| Compound | Method | Remark | ETS − EIS, with the reactants adsorbed separately as the initial state [eV] |
|---|---|---|---|
| reaction Mo(CH2CHCH2)Cp(CO)2* + O* → Mo(cyclo[CCHCHCHCH])(CH2CHCH2)(CO)2* + OH* on Mo(111) | optB88-vdW//rev-vdW-DF2 | the same calculation in rev-vdW-DF2 missed its lab check; a lower minimum lies just before the saddle | 0.35 |